Calculated properties

r2SCAN meta-GGA run on AlCuPt2 (I4/mmm), Ga on the Al site, substitution level 1/8 finished: ΔE_sub = 0.94 eV